Simulation summary

We ran r²SCAN on an O vacancy with added 2 H near the interface of amorphous HfO2 on amorphous In2O3 (1.0 Å into the amorphous HfO2 from interface 1) (remark: one site in one model; a lower structure may be missing; the passivant doesn't stay bonded at the defect; not checked against measurements) and found that its H binding energy, positive when bound, referenced to 2 separate H_i 5.4 Å into a-HfO2, E_F at the VBM of a-In2O3 is 0.05 eV, its BE (positive if bound) vs. 2 separate interstitial H 5.4 Å into a-HfO2, E_F at the a-In2O3 gap centre is 0.05 eV and its energy gained by binding 2 separate interstitial H atoms from 5.4 Å into a-HfO2 (positive if bound), E_F at the bottom of the a-In2O3 conduction band is 0.05 eV.